When SbO(SO4)F [P21/c] is calculated with r2SCAN+rVV10, the average volume per atom is 13.2 Å^3/atom.